{"formula": "Y3Ru3Ga8", "sg": "C2/m", "case": "Cu(Ru) center (4-fold site), 1 in every 6 substituted", "xc": "DFT (r2SCAN)", "DOS within ~0.4 eV of EF [states/eV per atom]": 0.479}
{"formula": "HfZrN2", "sg": "Pmmn", "case": "neutral V(N) center, 32-atom supercell", "xc": "hybrid DFT (HSE06)", "DOS within ~0.4 eV of EF [states/eV per atom]": 0.246}
{"formula": "Sc5Ir3", "sg": "P63/mcm", "case": "neutral Sc vacancy (8-fold site), 32-atom cell", "xc": "DFT-PBEsol", "DOS within ~0.4 eV of EF [states/eV per atom]": 0.741}
{"formula": "LaPtPdAl2", "sg": "P4/nmm", "case": "neutral Al(Pt) center, 30-atom supercell", "xc": "DFT-PBEsol", "DOS within ~0.4 eV of EF [states/eV per atom]": 0.651}